* Sc2GaAlO6 [P-6m2]: DFT (PBEsol) harmonic average of the effective mass of holes over crystal directions 1.129 m_e
* Zn6S4SeTe [P3m1]: DFT (PBEsol) unit cell dimension a 3.901 Å, lattice constant c 19.18 Å, theoretical density 4.777 g/cc, average nearest-neighbour interatomic distance 2.350 Å
* TiSiC2 [R3m], +2% uniaxial strain along [0001]: HSE06 hybrid DFT theoretical lowest direct bandgap 2.131 eV
* YScBN3 [P3m1]: DFT (PBE) theoretical density 4.904 g/cc, average nearest-neighbour interatomic distance 2.150 Å, unit cell dimension a 3.151 Å, lattice constant c 7.352 Å, ⟨d_NN⟩ (B site, 6-fold coordination) 2.046 Å
* SiSn [P63mc], started as P63mc (form 2): DFT-LDA volume per atom 25.8 Å³ per atom
* WMoO6 [Amm2], +1% biaxial strain in the (001) plane: DFT (PBEsol) wavenumber of the lowest-lying optical phonon at the Brillouin zone centre (negative if imaginary) -127.0 cm⁻¹
* TiWRu2 [P4/mmm]: revPBE DOS within ~0.2 eV of E_F 0.683 states/eV per atom, avg. Fermi velocity v_F 4.766 10⁵ m/s
* rhombohedral barium titanate [R3m]: GW (G₀W₀@PBEsol) theoretical band gap E_g 4.31 eV [experiment: BaTiO3 (tetragonal perovskite): band gap 3.2 eV (approximate value)]
* Zr2TiSSe5 [Cm], +1% uniaxial strain along [010]: PBE+D3(BJ) DOS within ~0.2 eV of E_F 0.135 states/eV per atom, ΔE vs. the undeformed cell 0.642 meV per atom, σ (uniaxial, tension positive) 1.015 GPa
* Ti2Sn3O10 [P42/mnm]: DFT (PBE) wavenumber of the lowest-lying optical phonon at the Brillouin zone centre (negative if imaginary) 74.09 cm⁻¹
* Na2MnV2O7 [P-421m]: r2SCAN meta-GGA net magnetic moment μ 0.42 μ_B/atom
* Fe5B2Si [I4/mcm], -0.75% uniaxial strain along [001]: DFT (PBE) mean transverse strain ε_trans 0.222 %
* elpasolite Na2LiAlH6, +2% uniaxial strain along [110]: DFT (PBEsol) (remark: without LO-TO splitting) ω_max(Γ) 1634 cm⁻¹
* MnNi2 [I4/mmm]: LAK (remark: not the ground state) DOS within ~0.2 eV of E_F 0.508 states/eV per atom, avg. Fermi velocity v_F 5.006 10⁵ m/s, spin polarization near the Fermi level -38.90 %
* wüstite (iron(II) oxide): DFT (PBE) (remark: doubtful) theoretical density 5.962 g/cc, average nearest-neighbour interatomic distance 2.155 Å, unit cell dimension a 4.310 Å, ⟨d_NN⟩ (Fe site, 6-fold coordination) 2.155 Å [experiment: density 5.7 g/cm³ (wüstite), a = 4.28 Å (face-centered cubic)]
* LiCrF3 [P213]: DFT (PBEsol) formation energy from the elements -2.41 eV/atom
* MgNbOs2C4 [P4mm]: PET-OMat-S (machine-learned potential) volume per atom 12.0 Å³ per atom
* Na2GeO2 [P212121], on the lattice of Na2SnO2: DFT (PBEsol) Voigt–Reuss–Hill shear modulus 18.88 GPa, E_VRH 39.71 GPa, ν (Hill average) 0.052, polycrystalline longitudinal sound velocity 3.613 km s⁻¹, polycrystalline transverse sound velocity 2.484 km s⁻¹
* CsPbI3 (cesium lead iodide) [P4/mbm], -1% biaxial strain in the (001) plane: DFT (PBE) electron effective mass m* 0.20 m_e
* HfTi2NbSi8 [Amm2]: r²SCAN+rVV10 DOS within ~0.4 eV of E_F 0.308 states/eV per atom
* W2Mo5 [C2/m]: r2SCAN meta-GGA DOS within ~0.2 eV of E_F 0.527 states/eV per atom
* half-Heusler TiFeSb: DFT-LDA formation energy from the elements -0.49 eV/atom
* TiTa2NbC4 [Cm], -3% biaxial strain in the (010) plane: DFT (PBEsol) theoretical band gap E_g 0.00 eV
* CdHg4Se5 [I-4m2]: Stillinger-Weber (force field) volume per atom 28.1 Å³ per atom